DFT results

Crystal  Symmetry  System  Functional  Remark  Formation enthalpy [eV]
MgSn₅  P6̄2m, #189  neutral Sn-site vacancy (next to 2 Mg and 10 Sn), 36-atom cell, Mg-rich growth conditions  SevenNet-0 (machine-learned potential)  -  0.12
TiSi₃O₈  C2, #5  neutral Si interstitial, 24-atom cell, chemical potentials of the pure elements  SevenNet-0 (machine-learned potential)  -  3.38
ScHfPt₆  P4/mmm, #123  neutral Pt-site vacancy (next to 2 Hf, 8 Pt and 2 Sc), 32-atom cell, chemical potentials of the pure elements  PBEsol  -  2.31
Li6AsSb  P-6m2  neutral F interstitial, 24-atom cell, from the pure elements  WC  doubtful: it includes the strain energy of another functional's geometry  -3.94
GaAl₂N₃  I4̄m2, #119  neutral N-site vacancy (next to 2 Al and 2 Ga), 54-atom cell, chemical potentials of the pure elements  LDA  doubtful: it includes the strain energy of another functional's geometry  5.33
Hf₂Ti₆C₅  Cm, #8  neutral C-site vacancy (site 1 of 4), 26-atom cell, chemical potentials of the pure elements  r2SCAN+SOC  doubtful: it includes the strain energy of another functional's geometry  3.27
Hf2TiS2Se4  P3m1  neutral S-on-Se antisite (site 1 of 4), 36-atom cell, from the pure elements  MACE-MPA-0+D3(BJ) (machine-learned potential)  -  -0.34
Cs₂Li₂ThSe₄  C2/m, #12  neutral antisite Li on the Se sublattice (3-fold site), 27-atom cell, chemical potentials of the pure elements  r2SCAN  -  5.72
Pd₄AuIn₃  P4/mmm, #123  neutral antisite Au on the Pd sublattice, 32-atom cell, chemical potentials of the pure elements  optB88-vdW  doubtful: it includes the strain energy of another functional's geometry  0.84
MgZn3SSe3  P3m1  neutral Li interstitial, 32-atom cell, from the pure elements  MACE-MPA-0 (machine-learned potential)  -  -0.45
In₄Ga₃AlSb₈  Cm, #8  neutral antisite In on the Ga sublattice (site 2 of 3), 32-atom cell, chemical potentials of the pure elements  PBEsol  doubtful: it relaxed to a cell whose proportions differ from the given one's by over 8%  0.03
LaNi₄Si  Cmmm, #65  neutral La-site vacancy, 36-atom cell, chemical potentials of the pure elements  optB86b-vdW  doubtful: it includes the strain energy of another functional's geometry  4.25
Mg₂Cd₂S₃Te  R3m, #160  neutral Te-site vacancy, 32-atom cell, chemical potentials of the pure elements  HSE06  doubtful: it includes the strain energy of another functional's geometry  3.21
YSc₅InN₇  R3m, #160  neutral Sc-site vacancy (site 4 of 5), 42-atom cell, chemical potentials of the pure elements  PET-OMat-S (machine-learned potential)  -  8.99
AgGa₃Al  P6₃mc, #186  neutral Ag-site vacancy, 40-atom cell, chemical potentials of the pure elements  r2SCAN  -  0.31
Sr₁₀Bi₄O₃  I4/mmm, #139  neutral antisite Bi on the Sr sublattice (site 2 of 4), 34-atom cell, chemical potentials of the pure elements  HSE06  doubtful: it includes the strain energy of another functional's geometry  -0.73
AuAsTe  Pnma  neutral Te vacancy, 24-atom cell, from the pure elements  PBEsol  -  1.55
Mg₅Ni  P6̄2m, #189  neutral antisite Mg on the Ni sublattice, 36-atom cell, Ni-rich growth conditions  MS-B86bl  doubtful: it includes the strain energy of another functional's geometry  0.20
Zr₄InGe  P4/mcc, #124  neutral Zr-site vacancy, 24-atom cell, chemical potentials of the pure elements  LDA  doubtful: it includes the strain energy of another functional's geometry  3.68
Ga₂B₃N₅  Cm, #8  neutral N-site vacancy (site 2 of 5), 30-atom cell, chemical potentials of the pure elements  PBEsol  -  2.86
Sc₃MnAl₃Si₂  P31m, #157  neutral Sc-site vacancy, 27-atom cell, chemical potentials of the pure elements  HSE06  not the ground state; doubtful: it includes the strain energy of another functional's geometry  2.70
Pd3Ag5  Cmmm  neutral Pd vacancy (next to 10 Ag and 2 Pd), 32-atom cell, Ag-rich  PBEsol  -  0.98
TiV4Cr  C2/m  neutral C interstitial, 24-atom cell, from the pure elements  PET-OMat-S (machine-learned potential)  doubtful  -1.35
Zn₃In₂Ge₃N₈  Pm, #6  neutral N-site vacancy (site 2 of 8), 32-atom cell, chemical potentials of the pure elements  r2SCAN+D3(BJ)-ATM  doubtful: it includes the strain energy of another functional's geometry  3.11